First-principles data

formula, method, E_singlet − E_triplet [eV]
NV⁻ in diamond with cap Ge, r2SCAN energies of spin-polarised determinants, 0.15
"NV⁻ in 3C-SiC with back Sn at (−2, +2, 0)% strain", r2SCAN energies of spin-polarised determinants, 0.14